Computed values

When a Zn atom (bonded to 3 O; to 4 O without the defect; 1.94 Å from the defect) at an O vacancy (charge 0; the missing O was bonded to 4 Zn; nearest metals Zn at 1.7 Å, Zn at 1.9 Å, Zn at 1.9 Å, Zn at 3.0 Å and In at 3.4 Å) in amorphous In-Ga-Zn oxide (In:Ga:Zn = 1:1:4) is calculated with LAK on r²SCAN geometries (remark: such values missed their lab check; a learned potential made the glass; the sign means little, as η is near 1), the ⁶⁷Zn C_Q is 18.8 MHz. We ran r²SCAN-D4//ωB97X-D3(BJ) on gaseous W(CO)(PH3)⁺ (sextet, cation of: carbonyl(phosphine)tungsten) (remark: the doublet is spin-contaminated, so the true gap may differ much) and found that its ΔE$_{elec}$ (doublet − sextet) is 0.54 eV. When tetragonal ZrO$_{2}$:Ti (P42/nmc, Ti at 37.5% of cations) (zero external stress, random alloy modelled by one Zr$_{20}$Ti$_{12}$O$_{64}$ SQS) is calculated with PBEsol (remark: the same calculation in r2SCAN+rVV10 missed its lab check; the tetragonal cell is distorted, and is tetragonal only on average), the relative energy with respect to the monoclinic phase is 51.2 meV per formula unit. We ran r²SCAN+rVV10 on r²SCAN geometries on an extra Cu atom in amorphous Hf2Si2O5N2 (charge 0, mean over cells) (remark: not checked against measurements; a learned potential made the glass; charge or spin leaves the guest in some cells) and found that its migration barrier over 10 Å from the lowest-energy site is 1.64 eV. When interstitial Mo in ferroelectric LiTaO3 (space group R3c) is calculated with r2SCAN (remark: the spin is unsure; a lower state may be missing; the guest may have taken a host atom's site), the Mo site-projected magnetic moment inside the PAW augmentation sphere, defect charge +4 is 1.65 μ_B, the Mo site-projected magnetic moment inside the PAW augmentation sphere, defect charge +3 is 2.39 μ_B and the Mo site-projected magnetic moment inside the PAW augmentation sphere, defect charge +2 is 1.74 μ_B. We ran HSE06 on (OH)_Se defect in isolated 1L 1T-HfSe$_{2}$ (remark: depends on the cell's size; not checked against measurements) and found that its formation energy when neutral (from O2 gas, H2 gas and solid Se) is -1.53 eV. When a Ti atom (in ClTi; bonded to Cl, and to 3 Ru of the surface) of the adsorbed product of the step TiCl2* → TiCl* + Cl* (earlier: TiCl4 dissociates at its bond to Cl, then the fragment gives Cl to the face) on clean Ru(0001) (surface concentration Γ = 0.99 nm⁻²) is calculated with PBEsol ΔSCF on r²SCAN+rVV10 geometries (remark: its lab check passed, but had no case like this; its calibration, in a metal, may not carry over; the product may have lower forms; less sure for a transition metal in a compound), the Ti 2p3/2 XPS peak position on a Fermi-referenced binding-energy scale calibrated with one measured line is 454.16 eV. When (0001)-oriented wurtzite Al$_{0.67}$Sc$_{0.33}$N between short-circuited silicon-terminated NiSi$_{2}$(111) electrodes (8 cation planes thick, ordered alloy with zigzag chains of the rarer cation, fluorite-type NiSi2 strained to fit the film, abrupt single-domain model, polarized from bottom to top, with one N moved from the film's outermost layer into the electrode at the top interface, one per 83 Å², neutral cell, planes counted from the interface that the polarization points away from) is calculated with r²SCAN+rVV10 (remark: not checked against measurements), the defect-induced Δ(E$_{band}$ − E$_{F}$) in cation plane 7 is -0.38 eV and the defect-induced Δ(E$_{band}$ − E$_{F}$) in cation plane 8 is -0.26 eV.